DFT results

| crystal | symmetry | method | average volume per atom [A^3/atom] |
|---|---|---|---|
| trigonal calcium nitride fluoride | #164 | PET-MAD-S 1.6 (machine-learned potential) | 16 |